formula & space group & theory & computed least direct gap [eV] & computed band gap with spin-orbit coupling [eV] \\
\hline
C$_{2}$H$_{5}$NS & #14 & HSE & 3.83 & 3.78 \\